Computed values

With PBEsol on HSE06 geometries, we obtain for a tungsten interstitial in baddeleyite-type HfO2 (charge -3, spin 1/2, about C1 symmetry, nucleus: O with 4 Hf at 2.18 to 2.29 Å and 1 W at 2.23 Å, 2.23 Å from the atom with the most spin) (remark: this charge is never the stable one) an a_iso(¹⁷O) of -48.6 MHz, an electron–nuclear dipolar coupling constant T for ¹⁷O (A∥ = A_iso + 2T) of -4.35 MHz, a ¹⁷O NQCC of -1.87 MHz and a N↑ − N↓ in the atom's Voronoi cell of 0.034 electrons. Calculations on substitutional carbon on the silicon site next to an oxygen vacancy in alpha-quartz SiO2 (charge +1, spin 1/2, about C1 symmetry, nucleus: O with 2 Si at 1.61 to 1.62 Å, 1.62 Å from the atom with the most spin) with DD-PBE0 on HSE06 geometries (remark: this charge is never the stable one) yield an a_iso(¹⁷O) of -51.2 MHz, an electron–nuclear dipolar coupling constant T for ¹⁷O (A∥ = A_iso + 2T) of -12.7 MHz, a ¹⁷O NQCC of -5.31 MHz and a N↑ − N↓ in the atom's Voronoi cell of 0.075 electrons. With PBEsol on HSE06 geometries, we obtain for substitutional nitrogen on the oxygen site next to a hydrogen interstitial in sapphire (Al2O3) (charge -1, spin 1/2, about C1 symmetry, nucleus: O with 4 Al at 1.83 to 2.00 Å and 1 H at 2.02 Å, 2.02 Å from the atom with the most spin) (remark: this charge is never the stable one) an a_iso(¹⁷O) of -38.3 MHz, an electron–nuclear dipolar coupling constant T for ¹⁷O (A∥ = A_iso + 2T) of -10.1 MHz, a ¹⁷O NQCC of 1.74 MHz and a N↑ − N↓ in the atom's Voronoi cell of 0.059 electrons. Calculations on substitutional carbon on the oxygen site next to an oxygen vacancy in monoclinic ZrO2 (charge +1, spin 1/2, on the O site with 4 Zr at a mean 2.21 Å and the O site with 3 Zr at a mean 2.09 Å, about C1 symmetry, nucleus: O with 3 Zr at 2.06 to 2.14 Å, 4.44 Å from the atom with the most spin) with DD-PBE0 on HSE06 geometries (remark: this charge is never the stable one) yield an a_iso(¹⁷O) of -10.0 MHz, an electron–nuclear dipolar coupling constant T for ¹⁷O (A∥ = A_iso + 2T) of -2.79 MHz, a ¹⁷O NQCC of -0.93 MHz and a N↑ − N↓ in the atom's Voronoi cell of 0.016 electrons.